First-principles data

1. isolated system of one neutral nitrogen atom and one neutral tellurium atom, lowest state identified, spin-unrestricted SCF: scalar-relativistic r2SCAN number of excess majority-spin electrons at a distance of 1.6 Å 1, number of excess majority-spin electrons at a distance of 1.8 Å 1
2. isolated system of one neutral boron atom and one neutral cobalt atom, lowest state identified, spin-unrestricted SCF: scalar-relativistic Hartree-Fock (remark: unlike r2SCAN's) number of excess majority-spin electrons at a distance of 0.25 Å 2, number of excess majority-spin electrons at a distance of 0.3 Å 2, number of excess majority-spin electrons at a distance of 0.35 Å 2, number of excess majority-spin electrons at a distance of 0.7 Å 2, number of excess majority-spin electrons at a distance of 0.9 Å 2, number of excess majority-spin electrons at a distance of 1 Å 2
3. isolated system of one neutral nitrogen atom and one neutral germanium atom, lowest state identified, spin-unrestricted SCF: scalar-relativistic r2SCAN number of excess majority-spin electrons at a distance of 0.125 Å 1, number of excess majority-spin electrons at a distance of 0.15 Å 1, number of excess majority-spin electrons at a distance of 0.2 Å 1, number of excess majority-spin electrons at a distance of 0.25 Å 1, number of excess majority-spin electrons at a distance of 0.3 Å 1, number of excess majority-spin electrons at a distance of 0.35 Å 1
4. an isolated pair of neutral S and Y atoms, lowest electronic state found, spin-unrestricted: scalar-relativistic MP2 (remark: unlike r2SCAN's) number of excess majority-spin electrons at a distance of 1.3 Å 1
5. an isolated pair of neutral Li and Tc atoms, lowest electronic state found, spin-unrestricted: scalar-relativistic CCSD(T) (remark: unlike r2SCAN's) number of excess majority-spin electrons at a distance of 1.4 Å 2
6. isolated system of one neutral strontium atom and one neutral yttrium atom, lowest state identified, spin-unrestricted SCF: scalar-relativistic r2SCAN number of excess majority-spin electrons at a distance of 0.3 Å 3, number of excess majority-spin electrons at a distance of 0.35 Å 1, number of excess majority-spin electrons at a distance of 0.4 Å 1, number of excess majority-spin electrons at a distance of 0.45 Å 1, number of excess majority-spin electrons at a distance of 0.5 Å 3, number of excess majority-spin electrons at a distance of 0.6 Å 3
7. isolated system of one neutral boron atom and one neutral chromium atom, lowest state identified, spin-unrestricted SCF: scalar-relativistic r2SCAN number of excess majority-spin electrons at a distance of 0.1 Å 1, number of excess majority-spin electrons at a distance of 0.125 Å 1, number of excess majority-spin electrons at a distance of 0.15 Å 1, number of excess majority-spin electrons at a distance of 0.2 Å 1, number of excess majority-spin electrons at a distance of 0.25 Å 1, number of excess majority-spin electrons at a distance of 0.3 Å 1
8. isolated system of one neutral carbon atom and one neutral iridium atom, lowest state identified, spin-unrestricted SCF: scalar-relativistic Hartree-Fock (remark: unlike r2SCAN's) number of excess majority-spin electrons at a distance of 0.2 Å 3, number of excess majority-spin electrons at a distance of 0.25 Å 3